At the DFT (r2SCAN) level, an In atom (with a share of the trapped electrons; neighbours O at 2.15, 2.21, 2.22, 2.28 and 2.59 Å; nearest metal In at 2.96 Å; 1.9 Å from the defect) at an O vacancy (charge 0; the missing O was bonded to 2 In and 1 Zn; nearest metals In at 1.8 Å, In at 1.9 Å, Zn at 2.0 Å, Ga at 3.0 Å and Zn at 3.4 Å) in a-InGaZnO₄ (cooling rate 3 K/ps) (remark: not checked against measurements; a learned potential made the glass; with the core hole its sign may differ) shows an In 1s binding energy shift without final-state effects, relative to the In average in the defect-free film of 0.48 eV and an In 1s BE shift (initial state only, same atom, defective minus pristine) of 0.39 eV.